Calculated properties

## free-standing (100) slab of polar orthorhombic (Pca21) Hf0.5Zr0.5O2 with 6 cation layers, [001] polar axis, Hf and Zr on alternating atomic planes, HF adsorbed on both surfaces at 2 per 26 Å² each
HSE06 on r2SCAN+rVV10 geometries results
remark: not checked against measurements; sensitive to the arrangement of H; the k-mesh can miss a band edge
ionisation potential at the positive polar surface: 8.41 eV
IP (P⁻ surface): 8.61 eV
E_vac − E_CBM at the positive polar face: 2.76 eV
electron affinity (negative polarization face): 2.97 eV
calculated electronic band gap (counting any surface states): 5.64 eV

## surface reaction CH3CH2CHC_ads → CH3CHCHC_ads + H_ads on Al3Sc(111), Al/Sc termination
harmonic transition-state theory on optB88-vdW//rev-vdW-DF2 results
remark: the same calculation in rev-vdW-DF2 missed its lab check on barriers
200 °C forward rate constant, log10(k/s⁻¹): 6.9
300 °C forward rate constant, log10(k/s⁻¹): 7.9
400 °C forward rate constant, log10(k/s⁻¹): 8.5
log10 of the reverse reaction rate per site in s⁻¹ at unit coverages and 300 °C: 8.6

## gaseous SnH2(CO)⁻, doublet, anion of: carbonyldihydridotin
ωB97X-D3(BJ) results
Hirshfeld charge q(Sn): -0.24 e
partial charge per H atom (Hirshfeld): -0.18 e
Hirshfeld charge of the carbonyl ligand: -0.40 e
Hirshfeld N_α − N_β for the Sn atom: 0.35
Hirshfeld spin on each H: 0.01
Hirshfeld spin density on the CO ligand: 0.63

## gaseous Sc(NCO)3, name: tris(isocyanato)scandium
ωB97X-D3(BJ) results
Hirshfeld charge q(Sc): 0.99 e
Hirshfeld charge on each isocyanato ligand: -0.33 e

## fluorite-type CoSi2, single-crystalline, specularity parameter p = 0, average over crystal orientations
RPBE + a Boltzmann size-effect model results
remark: not checked against measurements; its bulk resistivity comes from a calculation that missed its lab check
thin-film resistivity at 295 K and 5 nm thickness: 19.5 μΩ-cm
thin-film resistivity at 295 K and 10 nm thickness: 15.0 μΩ-cm
thin-film resistivity at 295 K and 20 nm thickness: 12.7 μΩ-cm
thin-film resistivity at 295 K and 50 nm thickness: 11.3 μΩ-cm

## a 6-atom Ni cluster on Rh(111), unreacted with the surface
r2SCAN+rVV10 results
remark: this method missed its lab check; the slab's magnetism may be an artefact
energy of the heaped or upright form less the flat-lying form: 0.95 eV

## YAl3N4 (space group Cm, no. 8), Ru_{i}, ordered phase of the alloy
r2SCAN with HSE06 band edges results
remark: a lower state may be missing; a further charge may be stable; the guest may have taken a host atom's site
highest stable defect charge state: 4 e

## gaseous TeMe(SH), name: methyl(sulfanyl)tellurium
ωB97M-V//ωB97X-D3(BJ) results
weight of Te-centered 5p orbitals in the vertical-ionization hole orbital: 92 %
weight of H-centered 1s orbitals in the vertical-ionization hole orbital: 4 %
r_rms of the orbital vacated on vertical ionisation: 1.7 angstrom

## gaseous FeO2, name: iron dioxide
binary-encounter-Bethe (BEB) theory on Hartree-Fock orbitals with an ωB97M-V threshold results
remark: not checked against measurements; its ionization threshold is unsure; Hartree-Fock's electronic state may differ from DFT's; a ground state's spin is unsure
ionization rate constant K_iz for Maxwellian electrons at T_e = 2 eV: 8.4e-17 m³/s
ionization rate constant K_iz for Maxwellian electrons at T_e = 3 eV: 8e-16 m³/s
ionization rate constant K_iz for Maxwellian electrons at T_e = 5 eV: 5.8e-15 m³/s
ionization rate constant K_iz for Maxwellian electrons at T_e = 10 eV: 3.3e-14 m³/s

## Cl substituting for Ni at the Σ5 (310)[001] symmetric tilt grain boundary in NiAl with the CsCl structure, replacing the least crowded nickel atom, one solute atom for every 0.78 nm²
r²SCAN results
remark: not checked against measurements; the solute relaxes over 1 Å off that site
energy of the segregated solute minus that of the solute on a substitutional site in bulk NiAl: -1.67 eV

## a-InGaZnO4 (cooling rate 3 K/ps), In atom (neighbours O at 2.05, 2.09, 2.16, 2.30, 2.36 and 2.42 Å; nearest metal Zn at 3.00 Å), defect-free, melt-quenched sample 3
r²SCAN results
remark: not checked against measurements; a learned potential made the glass
initial-state In 1s binding energy relative to the average for indium in the defect-free film: -0.03 eV

## Σ55 (756)[11-2] symmetric tilt grain boundary in bcc W
r²SCAN results
remark: not checked against measurements
work of separation W_sep to relaxed, clean crystal surfaces: 5.11 J/m²
W_sep (perfect crystal, cleaved on the boundary planes): 7.85 J/m²

## F-terminated m-HfO2(-111) (18.3 F nm⁻²), ligand transfer F* + SiCl4 → Cl* + SiFCl3, which hands Cl to a top Hf atom (originally bonded to 5 F and 3 O; already with 1 Cl in place of as many F), surface area of 1.31 nm² per cell
r2SCAN+rVV10 results
remark: the starting surface has a lower form; the surface is metastable, as it has a lower form
net Bader charge on the reacting F atom at the saddle point: -0.83 e
net Bader charge on the reacting Si atom at the saddle point: 3.03 e
net Bader charge on the reacting Cl atom at the saddle point: -0.68 e

## the gas-phase dissociation BHF2⁺ (much stretched) → BF2 + H⁺
ωB97M-V//ωB97X-D3(BJ) results
remark: not checked against measurements; DFT may falsely share the charge between the ion's pieces
D(0 K): 5.19 eV

## La-doped rocksalt Ga0.75Sc0.25N with 4.17% of the cation sites substituted, zero stress, one Ga34Sc12La2N48 special quasirandom structure (SQS)
PBEsol results
remark: the same calculation in r2SCAN+rVV10 missed its lab check
relative energy with respect to the wurtzite phase: 447.0 meV per formula unit

## gas-phase dissociation AlH2Ph → AlH2 + Ph
B2GP-PLYP-D3(BJ)//ωB97X-D3(BJ) results
remark: not checked against measurements
BDE at 0 K: 4.01 eV

## gaseous ZrCl3, 10 Pa in 100 Pa of N2
unimolecular rate theory on r2SCAN-D4//PBE0-D3(BJ) results
remark: the same calculation in ωB97M-V missed its lab check on main-group rates; a ground state's spin is unsure
common logarithm of the upper bound to the total one-step unimolecular thermal decomposition rate in s⁻¹ at 100 °C: -56.8
common logarithm of the upper bound to the total one-step unimolecular thermal decomposition rate in s⁻¹ at 200 °C: -42.0
common logarithm of the upper bound to the total one-step unimolecular thermal decomposition rate in s⁻¹ at 300 °C: -32.4
common logarithm of the upper bound to the total one-step unimolecular thermal decomposition rate in s⁻¹ at 400 °C: -25.8

## OH⁻-induced splitting of the Si–Si linkage in Si(OH)3-SiH3 (a molecular model of silicon) in water with N(CH3)4⁺ present, 3 additional explicit water molecules, 1 M preassociated etchant, associative pathway
PBE0-D3(BJ)/SMD//B3LYP-D4 results
remark: this method missed its lab check
relative Gibbs energy of the post-reaction complex (25 °C, separated reactants as zero): -110.9 kJ/mol

## zinc-blende Si0.5Ge0.5 (space group F-43m, no. 216), P_{Ge}–B_{Ge} complex, an ordered alloy, charge 0, atom: P with 4 Si at 2.34 to 2.42 Å, part of the defect
r2SCAN ΔSCF results
remark: such values missed their lab check, which had only other elements; one k-point can split like atoms by about 0.3 eV
P 2p BE shift referenced to the phosphorus-on-germanium defect with charge +1: -0.34 eV
initial-state term of ΔE_B(P 2p) (reference: P on the Ge site, defect charge +1): -0.32 eV
final-state screening term in ΔE_B(P 2p) relative to P_Ge(q = +1): -0.02 eV

## isolated neutral Fe–Tl atom pair, lowest-energy state found, ratio of the interatomic potential to the unscreened nuclear repulsion
scalar-relativistic r2SCAN results
remark: not checked against measurements; lacks spin-orbit coupling, which matters here
Coulomb screening factor for atoms 1 Å apart: 0.00599
Coulomb screening factor for atoms 1.1 Å apart: 0.00427
Coulomb screening factor for atoms 1.2 Å apart: 0.00308
Coulomb screening factor for atoms 1.3 Å apart: 0.00221
Coulomb screening factor for atoms 1.4 Å apart: 0.00156
Coulomb screening factor for atoms 1.5 Å apart: 0.00108

## the reaction RuOF* → RuO* + F* on Ru(0001)
RPBE//rev-vdW-DF2 results
activation barrier relative to the adsorbed reactant: 0.98 eV

## the aqueous cleavage of the B-O bond of B(OH)F-OSi(OH)3 (a cluster model of borosilicate glass) by water, 3 further explicit waters, in pure water, associative path
PBE0-D3(BJ)/SMD//B3LYP-D4 results
remark: this method missed its lab check
relative Gibbs energy of the post-reaction complex (25 °C, separated reactants as zero): 4.0 kJ/mol

## WOCl4 adsorbed on bare Ge(100), with buckled dimers (p(2×2)), coverage 0.78 per nm², intact
RPBE-D3//r2SCAN+rVV10 results
remark: the same calculation in r2SCAN+rVV10 missed its lab check; at best metastable, as a reacted form is lower in r2SCAN+rVV10
E_ads (negative for stable adsorption): -1.22 eV

## the (102)[010] symmetric tilt grain boundary in C11b MoSi2
r2SCAN + Landauer transport results
remark: this method missed its lab check on pure metals' clean boundaries; a lower structure may exist; sensitive to the cell, as the crystal has few channels; may not be converged
area-normalized resistance: 13.7 fΩ m²
average probability of electron reflection: 65.0 %
Landauer conductance per unit area: 0.04746 ×10¹⁵ S/m²

## reaction Pt(CH3)2(cod)(g) + SiH4(g) → PtSi(s) + 2 CH2CHCCH(g) + 4 H2(g) + 2 CH3(g), cod: 1,5-cyclooctadiene
RPBE//rev-vdW-DF2 results
remark: this method missed its lab check, putting depositions too far uphill
reaction energy (electronic): 6.44 eV
thermodynamic driving force as ΔG of reaction at 200 °C, each gas at 1 bar: 1.00 eV
thermodynamic driving force as ΔG of reaction at 300 °C, each gas at 1 bar: 0.06 eV
thermodynamic driving force as ΔG of reaction at 400 °C, each gas at 1 bar: -0.90 eV

## Pbcn-phase HfO2 with Ti substituting 25% of the cations, zero stress, one Hf24Ti8O64 special quasirandom structure (SQS)
r²SCAN results
remark: not checked against measurements
pseudocubic lattice parameter, shortest axis: 4.826 angstrom
intermediate pseudocubic lattice parameter: 5.134 angstrom
long-axis lattice parameter of the pseudocubic cell: 5.683 angstrom

## amorphous In-Ga-Zn oxide (In:Ga:Zn = 5:1:3), O atom (bonded to 4 In; 3.99 Å from the defect) at an O vacancy holding two H (charge 0; as two H on metals; the missing O was bonded to 3 In and 1 Zn; nearest metals In at 1.9 Å, In at 2.5 Å, In at 2.5 Å, Zn at 2.6 Å and In at 3.6 Å)
r²SCAN results
remark: such values missed their lab check; a learned potential made the glass; the sign means little, as η is near 1
nuclear quadrupole coupling constant C_Q of ¹⁷O: 3.05 MHz
electric-field-gradient (EFG) asymmetry η: 0.90

## Σ83(119) STGB with tilt axis [1-10] in fcc Cu
r²SCAN results
remark: may depend on the cell's size
radius of the largest empty sphere, measured to the nearest atom center: 1.92 angstrom

## alpha-quartz SiO2 (space group P3221), Mg on Si's site next to interstitial H, net spin 1 μB at charge +2 and 0 μB at charge +1
r²SCAN results
remark: it has rearranged away from the named sites; the same atoms are lower as another defect; one charge would lose its carrier to a band; this method missed its lab check
(2+/+) double donor level above the valence band: -0.30 eV
(2+/+) double donor level below the conduction band: 6.91 eV

## initially clean InP(110) after adsorption of 8.2 Cl atoms per nm², surface area of 1.47 nm² per cell
r2SCAN+rVV10 results
remark: a rebuilt layer, which a real surface needn't reach
q_Cl from Bader charge analysis, averaged over added Cl with 1 In in the first coordination shell: -0.58 e
d(Cl-In), mean for added Cl bonded to 1 In: 2.364 angstrom

## O vacancy near the interface, SiO2 on Si3N4, z = 0.4 Å into a-SiO2 (z = 0 at interface 1), bonding neighbors: 2 Si
HSE06 results
remark: one site in one model; shallow levels aren't counted; the carrier is trapped on other atoms nearby
stable charge state at the a-Si3N4 VBM: 0.00 e
stable charge q with the Fermi energy at the amorphous Si3N4 conduction-band edge: -2 e

## an isolated pair of neutral V and Sr atoms, lowest electronic state found, spin-unrestricted
scalar-relativistic r2SCAN results
expectation value of the S² operator with the atoms 0.6 Å apart: 0.76
expectation value of the S² operator with the atoms 0.7 Å apart: 0.76
expectation value of the S² operator with the atoms 0.8 Å apart: 0.76
expectation value of the S² operator with the atoms 0.9 Å apart: 0.76
expectation value of the S² operator with the atoms 1 Å apart: 3.76
expectation value of the S² operator with the atoms 1.1 Å apart: 3.76